According to DFT-r2SCAN, the (110) surface of Ba3In2Ge4 (C2/m) (8.4 Å film) has a mean distance to the nearest neighbour of 2.881 Å, a distance between the film's outermost nuclei of 7.486 Å and a shortest distance between two atoms of 2.470 Å.
According to LAK, a 2D slab of Pb₂Bi₂S₅ (P3̄m1) (2 layers) has an ionization energy of 6.34 eV.
At the DFT-PBEsol level, Sc₄Al₃N₇ (R3m) shows an energy of formation of -1.69 eV/atom.
At the vdW-DF level, La₃NiCu₃ (C2/m) (remark: doubtful: it includes the strain energy of another functional's geometry) shows an energy of formation of -0.27 eV/atom.
According to BLYP, the (11-20) surface of ZrTiAs2 (R3m) (5.5 Å film) (remark: doubtful: it includes the strain energy of another functional's geometry) has a surface energy of 1.01 J/m2.
At the DFT-HSE06 level, Ta₄Pt (P1̄) shows a volume of 17.4 Å³/atom.
According to DFT-HSE06, a neutral N interstitial in Mg9In2Sn (P4/mmm) (24-atom cell, from the pure elements) (remark: doubtful: it includes the strain energy of another functional's geometry) has a defect formation energy of -1.56 eV.
At the DFT-r2SCAN level, a (110)-oriented surface of TaPtZn₂ (P4mm) (4.0 Å film) shows a surface energy of 1.81 J/m2.
According to DFT-r2SCAN, HgAl₃GaSb₄Te (Pm) has a density of 5.271 g/cm³, a mean distance to the nearest neighbour of 2.668 Å, a lattice constant a of 7.615 Å, a lattice constant b of 4.413 Å, a lattice constant c of 18.28 Å and a β of the conventional cell of 97.87 °.
According to DFT-HSE06, a neutral O vacancy in BaCdOSe (P63mc) (32-atom cell) has a calculated widest gap near the Fermi level of 1.483 eV and a calculated gap between filled and empty levels of 1.483 eV.
At the PBEsol+DMFT level, FePd₆Al (P4/mmm) shows a largest lasting moment of a d shell in the paramagnet of 2.921 μB and a largest instantaneous moment of a d shell of 3.035 μB.
At the DFT-r2SCAN level, W₂Co₃Cu₃ (R32) shows a density of states within about 0.4 eV of the Fermi level of 0.609 states/eV per atom.
At the rev-vdW-DF2 level, YIr4Ge6 (I-42m) shows a calculated band gap of 0.00 eV.
According to DFT-r2SCAN, a neutral Ru vacancy in MgRuIrSn (F-43m) (32-atom cell) has a mean outward shift of the defect site's first shell of neighbours of -0.043 Å and a largest shift of a host atom of 0.059 Å.
According to MACE-MPA-0 (machine-learned potential), TiCuSn₄ (P4/mcc) has an energy of formation of -0.08 eV/atom.
At the MACE-MPA-0 (machine-learned potential) level, a (112̄0)-oriented surface of WRuNiSi₃ (R3m) (3.9 Å film) shows a surface energy of 1.61 J/m2.
According to DFT-HSE06, the neutral Ge vacancy (V(Ge)) (site 2 of 2) in ordered Sn₀.₂₅Ge₀.₇₅Se₂ (C2) (36-atom cell) has a mean outward shift of the defect site's first shell of neighbours of -0.416 Å and a largest shift of a host atom of 2.297 Å.
At the DFT-PBEsol level, a Pt-on-Fe substitution (Pt(Fe)) (site 2 of 4) in Sc₃Fe₈Ga (R3m) (4.17% Pt) shows a lattice constant a of 4.795 Å, a lattice constant c of 23.80 Å, a mean distance from the doped site to its 6 nearest neighbours of 2.517 Å and a change in volume per atom of 1.349 %.
According to DFT (LDA), the neutral Ru vacancy (V(Ru)) (4-fold site) in CaRu₆P₄ (P6̄m2) (33-atom cell, from the pure elements) (remark: doubtful: it includes the strain energy of another functional's geometry) has a defect formation energy of 1.15 eV.
According to rVV10, As substituting for S in 1T-NbS2 (P-3m1) (1 in 18) has a substitution energy of 1.62 eV.
According to HISS+SOC, a (11-20) film of SrPtAs (about 11 Å thick (on the ordered crystal's own axes), with Na for the outermost Sr) has a work function of 4.48 eV.
According to MS0, a (112̄0)-oriented surface of Mg₃Hf₂ (R3̄m) (11.1 Å film) has a density of states within about 0.2 eV of the Fermi level of 0.690 states/eV per atom.
According to DFT-PBEsol, a (010)-oriented surface of ordered CdS₀.₂Te₀.₈ (Cm) (4.5 Å film) has a surface energy of 0.24 J/m2.
At the BLYP level, a neutral Ru-on-B antisite (Ru(B)) in TaRu₃B (Pm3̄m) (40-atom cell, from the pure elements) (remark: doubtful: it includes the strain energy of another functional's geometry) shows a defect formation energy of 7.15 eV.